Computed values

Q: What does GW (G0W0@r2SCAN) give for MoMnF5 (#15)?
A: The calculated E_gap is 4.61 eV.

Task: estimate the r2SCAN result for Co2AgSi4 (#166).
Answer: electronic density of states near the Fermi level (within about 0.2 eV) 0.367 states/eV per atom, Voigt–Reuss–Hill shear modulus 45.89 GPa, isotropic Young's modulus in the Voigt–Reuss–Hill (VRH) scheme 123.1 GPa, elastic modulus C11 231.9 GPa, elastic modulus C12 98.38 GPa and elastic modulus C13 52.77 GPa

Task: estimate the SCAN0 result for Mg2HgSSe2 (#36).
Answer: calculated direct gap E_g,dir 3.426 eV

Task: estimate the LDA result for InGaB2As4 (#8) (remark: doubtful: the gap is so narrow that the bands may be inverted).
Answer: average electron effective mass 0.18 m0

Task: estimate the PBEsol result for a sheet of Mo4Se3Te5.
Answer: electronic density of states near the Fermi level (within about 0.2 eV) 0.243 states/eV per atom

Q: What does OFR2 give for Ca4Cu8PbGeAs6 (I-42m) (remark: doubtful: it includes the strain energy of another functional's geometry)?
A: The E_f is -0.49 eV atom⁻¹.

Task: estimate the r2SCAN result for Zr3SiP (#63).
Answer: electronic density of states near the Fermi level (within about 0.2 eV) 0.661 states/eV per atom, Voigt–Reuss–Hill shear modulus 48.00 GPa, isotropic Young's modulus in the Voigt–Reuss–Hill (VRH) scheme 127.8 GPa, ν (Hill average) 0.331, polycrystalline longitudinal sound velocity 5.847 km s⁻¹ and v_t (polycrystal) 2.936 km s⁻¹

Q: What does PBEsol give for MnN (#139) (under biaxial strain of +2% in the (100) plane, other dimensions fixed)?
A: The total magnetic moment per atom is 0.00 μ_B/atom.